Simulation summary

gaseous SbH2(NMe2), name: (dimethylamido)dihydridoantimony / binary-encounter-Bethe (BEB) theory on Hartree-Fock orbitals with an ωB97M-V threshold (remark: not checked against measurements) / electron-impact ionization rate coefficient (Maxwellian electrons, kT = 2 eV) 6.6e-16 m³/s / electron-impact ionization rate coefficient (Maxwellian electrons, kT = 3 eV) 4.2e-15 m³/s / electron-impact ionization rate coefficient (Maxwellian electrons, kT = 5 eV) 2.2e-14 m³/s / electron-impact ionization rate coefficient (Maxwellian electrons, kT = 10 eV) 1e-13 m³/s
gaseous HfCpF2, name: (cyclopentadienyl)difluorohafnium / binary-encounter-Bethe (BEB) theory on Hartree-Fock orbitals with an ωB97M-V threshold (remark: not checked against measurements; Hartree-Fock's electronic state may differ from DFT's) / electron-impact ionization rate coefficient (Maxwellian electrons, kT = 2 eV) 8.5e-16 m³/s / electron-impact ionization rate coefficient (Maxwellian electrons, kT = 3 eV) 4.6e-15 m³/s / electron-impact ionization rate coefficient (Maxwellian electrons, kT = 5 eV) 2.3e-14 m³/s / electron-impact ionization rate coefficient (Maxwellian electrons, kT = 10 eV) 1.1e-13 m³/s
gaseous RhBr(CO)2, name: bromodicarbonylrhodium / binary-encounter-Bethe (BEB) theory on Hartree-Fock orbitals with an ωB97M-V threshold (remark: not checked against measurements; Hartree-Fock's electronic state may differ from DFT's) / electron-impact ionization rate coefficient (Maxwellian electrons, kT = 2 eV) 4.2e-16 m³/s / electron-impact ionization rate coefficient (Maxwellian electrons, kT = 3 eV) 3.1e-15 m³/s / electron-impact ionization rate coefficient (Maxwellian electrons, kT = 5 eV) 1.9e-14 m³/s / electron-impact ionization rate coefficient (Maxwellian electrons, kT = 10 eV) 9.4e-14 m³/s
gaseous RhF6, name: rhodium hexafluoride / binary-encounter-Bethe (BEB) theory on Hartree-Fock orbitals with an ωB97M-V threshold (remark: not checked against measurements; its ionization threshold is unsure; Hartree-Fock's electronic state may differ from DFT's) / electron-impact ionization rate coefficient (Maxwellian electrons, kT = 2 eV) 1.2e-17 m³/s / electron-impact ionization rate coefficient (Maxwellian electrons, kT = 3 eV) 2.2e-16 m³/s / electron-impact ionization rate coefficient (Maxwellian electrons, kT = 5 eV) 3e-15 m³/s / electron-impact ionization rate coefficient (Maxwellian electrons, kT = 10 eV) 2.9e-14 m³/s
gaseous ScCl3(NH3), name: amminetrichloroscandium / binary-encounter-Bethe (BEB) theory on Hartree-Fock orbitals with an ωB97M-V threshold (remark: not checked against measurements; Hartree-Fock's electronic state may differ from DFT's) / electron-impact ionization rate coefficient (Maxwellian electrons, kT = 2 eV) 2.6e-16 m³/s / electron-impact ionization rate coefficient (Maxwellian electrons, kT = 3 eV) 2.7e-15 m³/s / electron-impact ionization rate coefficient (Maxwellian electrons, kT = 5 eV) 2e-14 m³/s / electron-impact ionization rate coefficient (Maxwellian electrons, kT = 10 eV) 1.1e-13 m³/s
gaseous CI, name: iodomethylidyne radical / binary-encounter-Bethe (BEB) theory on Hartree-Fock orbitals with an ωB97M-V threshold (remark: not checked against measurements) / electron-impact ionization rate coefficient (Maxwellian electrons, kT = 2 eV) 3.2e-16 m³/s / electron-impact ionization rate coefficient (Maxwellian electrons, kT = 3 eV) 2.3e-15 m³/s / electron-impact ionization rate coefficient (Maxwellian electrons, kT = 5 eV) 1.3e-14 m³/s / electron-impact ionization rate coefficient (Maxwellian electrons, kT = 10 eV) 5.9e-14 m³/s
gaseous C6H5F, name: fluorobenzene / binary-encounter-Bethe (BEB) theory on Hartree-Fock orbitals with an ωB97M-V threshold (remark: not checked against measurements) / electron-impact ionization rate coefficient (Maxwellian electrons, kT = 2 eV) 3.7e-16 m³/s / electron-impact ionization rate coefficient (Maxwellian electrons, kT = 3 eV) 2.6e-15 m³/s / electron-impact ionization rate coefficient (Maxwellian electrons, kT = 5 eV) 1.6e-14 m³/s / electron-impact ionization rate coefficient (Maxwellian electrons, kT = 10 eV) 8.1e-14 m³/s
gaseous BHMe2, name: dimethylborane / binary-encounter-Bethe (BEB) theory on Hartree-Fock orbitals with an ωB97M-V threshold (remark: not checked against measurements) / electron-impact ionization rate coefficient (Maxwellian electrons, kT = 2 eV) 1.1e-16 m³/s / electron-impact ionization rate coefficient (Maxwellian electrons, kT = 3 eV) 1.1e-15 m³/s / electron-impact ionization rate coefficient (Maxwellian electrons, kT = 5 eV) 9e-15 m³/s / electron-impact ionization rate coefficient (Maxwellian electrons, kT = 10 eV) 5.3e-14 m³/s
gaseous SbBr2(NH2), name: amidodibromoantimony / binary-encounter-Bethe (BEB) theory on Hartree-Fock orbitals with an ωB97M-V threshold (remark: not checked against measurements) / electron-impact ionization rate coefficient (Maxwellian electrons, kT = 2 eV) 4.5e-16 m³/s / electron-impact ionization rate coefficient (Maxwellian electrons, kT = 3 eV) 3.7e-15 m³/s / electron-impact ionization rate coefficient (Maxwellian electrons, kT = 5 eV) 2.3e-14 m³/s / electron-impact ionization rate coefficient (Maxwellian electrons, kT = 10 eV) 1.1e-13 m³/s
gaseous InMe2(SMe), name: (methanethiolato)dimethylindium / binary-encounter-Bethe (BEB) theory on Hartree-Fock orbitals with an ωB97M-V threshold (remark: not checked against measurements) / electron-impact ionization rate coefficient (Maxwellian electrons, kT = 2 eV) 7.3e-16 m³/s / electron-impact ionization rate coefficient (Maxwellian electrons, kT = 3 eV) 4.9e-15 m³/s / electron-impact ionization rate coefficient (Maxwellian electrons, kT = 5 eV) 2.7e-14 m³/s / electron-impact ionization rate coefficient (Maxwellian electrons, kT = 10 eV) 1.3e-13 m³/s
gaseous W(CO)5(NH3), name: amminepentacarbonyltungsten / binary-encounter-Bethe (BEB) theory on Hartree-Fock orbitals with an ωB97M-V threshold (remark: not checked against measurements; its ionization threshold is unsure; Hartree-Fock's electronic state may differ from DFT's) / electron-impact ionization rate coefficient (Maxwellian electrons, kT = 2 eV) 1.6e-15 m³/s / electron-impact ionization rate coefficient (Maxwellian electrons, kT = 3 eV) 7.7e-15 m³/s / electron-impact ionization rate coefficient (Maxwellian electrons, kT = 5 eV) 3.5e-14 m³/s / electron-impact ionization rate coefficient (Maxwellian electrons, kT = 10 eV) 1.5e-13 m³/s
gaseous SnMe3(NSi2H6), name: (disilylamido)trimethyltin / binary-encounter-Bethe (BEB) theory on Hartree-Fock orbitals with an ωB97M-V threshold (remark: not checked against measurements) / electron-impact ionization rate coefficient (Maxwellian electrons, kT = 2 eV) 5.1e-16 m³/s / electron-impact ionization rate coefficient (Maxwellian electrons, kT = 3 eV) 4.3e-15 m³/s / electron-impact ionization rate coefficient (Maxwellian electrons, kT = 5 eV) 2.9e-14 m³/s / electron-impact ionization rate coefficient (Maxwellian electrons, kT = 10 eV) 1.6e-13 m³/s
gaseous Zn(Me-amd), name: (N,N'-dimethylacetamidinato)zinc / binary-encounter-Bethe (BEB) theory on Hartree-Fock orbitals with an ωB97M-V threshold (remark: not checked against measurements) / electron-impact ionization rate coefficient (Maxwellian electrons, kT = 2 eV) 1.1e-15 m³/s / electron-impact ionization rate coefficient (Maxwellian electrons, kT = 3 eV) 5.6e-15 m³/s / electron-impact ionization rate coefficient (Maxwellian electrons, kT = 5 eV) 2.7e-14 m³/s / electron-impact ionization rate coefficient (Maxwellian electrons, kT = 10 eV) 1.2e-13 m³/s
gaseous Rh(acac)(C4H6), name: (acetylacetonato)(butadiene)rhodium / binary-encounter-Bethe (BEB) theory on Hartree-Fock orbitals with an ωB97M-V threshold (remark: not checked against measurements; Hartree-Fock's electronic state may differ from DFT's) / electron-impact ionization rate coefficient (Maxwellian electrons, kT = 2 eV) 1e-15 m³/s / electron-impact ionization rate coefficient (Maxwellian electrons, kT = 3 eV) 6.6e-15 m³/s / electron-impact ionization rate coefficient (Maxwellian electrons, kT = 5 eV) 3.8e-14 m³/s / electron-impact ionization rate coefficient (Maxwellian electrons, kT = 10 eV) 1.9e-13 m³/s
gaseous SnMe, name: methyltin / binary-encounter-Bethe (BEB) theory on Hartree-Fock orbitals with an ωB97M-V threshold (remark: not checked against measurements) / electron-impact ionization rate coefficient (Maxwellian electrons, kT = 2 eV) 1.4e-15 m³/s / electron-impact ionization rate coefficient (Maxwellian electrons, kT = 3 eV) 6.1e-15 m³/s / electron-impact ionization rate coefficient (Maxwellian electrons, kT = 5 eV) 2.4e-14 m³/s / electron-impact ionization rate coefficient (Maxwellian electrons, kT = 10 eV) 8.6e-14 m³/s
gaseous TaMe, name: methyltantalum / binary-encounter-Bethe (BEB) theory on Hartree-Fock orbitals with an ωB97M-V threshold (remark: not checked against measurements; Hartree-Fock's electronic state may differ from DFT's) / electron-impact ionization rate coefficient (Maxwellian electrons, kT = 2 eV) 1.3e-15 m³/s / electron-impact ionization rate coefficient (Maxwellian electrons, kT = 3 eV) 6.2e-15 m³/s / electron-impact ionization rate coefficient (Maxwellian electrons, kT = 5 eV) 2.6e-14 m³/s / electron-impact ionization rate coefficient (Maxwellian electrons, kT = 10 eV) 9.3e-14 m³/s